Calculated properties

HSE06 at r²SCAN's lattice run on alpha-Al2O3 (R-3c), C on Al's site next to Y on Al's site, charge +2, C1 symmetry finished: mean distance from C to 3 O neighbours (for the defect's C) = 1.288 Å
RPBE at r²SCAN's lattice run on ferroelectric orthorhombic HfO2, pair made of a magnesium-on-hafnium substitution and a carbon-on-oxygen substitution, net charge +4, oxygen site of coordination number 4, defect symmetry C1 finished: mean distance from C to 3 O neighbours (for the defect's C) = 1.298 Å, mean distance from Mg to 3 O neighbours (for the defect's Mg) = 1.917 Å